With r²SCAN+rVV10, we obtain for one adsorbed Mn atom on an Pt(111) substrate a closest Pt separation at the diffusion saddle point (lowest-barrier hop) of 2.44 Å, a perpendicular height at the transition state for the most favourable hop, referenced to the clean surface's highest atom of 1.91 Å, a net atomic charge from Bader analysis at the saddle of the easiest hop of 0.94 e and an unsigned Hirshfeld spin moment of the adatom in the transition state for the easiest hop of 4.61 Bohr magnetons.